Simulation summary

LAK on r2SCAN geometries gives a Ga atom (bonded to 5 O; 3.92 Å from the defect) (the higher in coupling of 2 such) at interstitial H (charge -1; as H on metal; nearest metals Ga at 1.7 Å, Zn at 1.9 Å, Ga at 2.4 Å, Ga at 2.6 Å and Ga at 3.2 Å) in amorphous InGaZnO4 generated with a cooling rate of 3 K/ps (remark: such values missed their lab check; a learned potential made the glass; usually not the lowest form at this charge) a ⁷¹Ga quadrupolar coupling constant C_Q of 7.7 MHz.
transition-state theory on ωB97M-V//r2SCAN+rVV10 predicts that the reaction O-Hf(C5H5)(NMe2)2* + iPrOH → O-Hf(C5H5)(NMe2)(OiPr)* + HNMe2 (co-reactant's ligand exchange; following O-H* + HfCp(NMe2)3 → O-Hf(C5H5)(NMe2)2* + HNMe2; the grafted Hf is bonded to one O of the surface) on α-cristobalite SiO2(101) with 4.9 single silanols per nm² (1.63 nm² cell) (remark: r2SCAN+rVV10 missed its lab check on barriers; a higher saddle may lie on the way; a lower path may exist) has a log10 k (s⁻¹) for barrier crossing from the adsorbed state, 100 °C of 2.7, a log10 k (s⁻¹) for barrier crossing from the adsorbed state, 200 °C of 4.9, a log10 k (s⁻¹) for barrier crossing from the adsorbed state, 300 °C of 6.3 and a log10 k (s⁻¹) for barrier crossing from the adsorbed state, 400 °C of 7.3.